V3BO6 (space group Pnma) by r2SCAN+U → max. atomic moment 1.51 Bohr magnetons, magnetization 0.72 T, E(lowest non-FM order) − E(FM) 3 meV per magnetic atom
OsFe2O6 (space group Pbcn) by r2SCAN+U → ρ_calc 7.05 g cm⁻³, decomposition energy (negative if stable) 10 meV per atom, N(E_F) 0.19 per eV per atom
cadmium polonide(100) slab (space group Pnnm) by DFT (PBEsol) → γ_surf 0.15 J m⁻²
GaMn2Li2Te5(201) slab (space group P1) by r2SCAN meta-GGA → γ_surf 0.36 J m⁻²
barium oxide (space group P6_222) by r2SCAN meta-GGA → net magnetization 0.00 μB per atom
InGeSb (space group P3) by a learned potential, harmonic, on a structure that the potential relaxed and DFT didn't → MLIP-predicted lowest ω_opt(Γ) (< 0 if imaginary) 14 1/cm, ω_max(Γ) (MLIP, no LO-TO splitting) 299 1/cm, lowest vibrational wavenumber among modes that double the unit cell (machine-learned force field, negative when imaginary) 8 1/cm, largest imaginary phonon frequency from a machine-learning potential (given as negative, 0 if none) 0 1/cm, upper limit of the phonon spectrum predicted by an ML potential 300 1/cm, mean phonon frequency ⟨ω⟩ (MLIP) 142 1/cm
Al3NiO6 (space group R3) by r2SCAN meta-GGA → net magnetization 0.10 μB per atom
PtF3 (space group P-1) by r2SCAN+rVV10 → atomic volume 13.6 Å^3/atom
ZrMnP2S (space group Pmmn) by r2SCAN+rVV10 → atomic volume 17.5 Å^3/atom
Cu2Ge2MoTe5 (space group P-1) by r2SCAN+rVV10 → ρ_calc 6.62 g cm⁻³, decomposition energy (negative if stable) 83 meV per atom, E_coh 3.57 eV per atom, N(E_F) 0.11 per eV per atom
NiLa2SrTe5 (space group Pnma) by r2SCAN meta-GGA → calculated lowest direct bandgap 0.20 eV
BaNa6I8(311) slab (space group Fm-3m) by r2SCAN meta-GGA (remark: perhaps lowered by a distortion) → γ_surf 0.20 J m⁻²
CoAgBr3 (space group R3c) by r2SCAN+rVV10 → net magnetization 0.00 μB per atom
AgCO2F2 (space group P2_1/c), start: HSE06 by derived from spin-polarised G₀W₀@HSE06 → G0W0 correction to the HSE06 band gap 1.34 eV
HfNbMn3Zn (space group P63mc) by r2SCAN meta-GGA → net magnetization 0.00 μB per atom
AlCr2Ti2C3 MAX phase(10-10) slab by r2SCAN meta-GGA → work function Φ 4.18 eV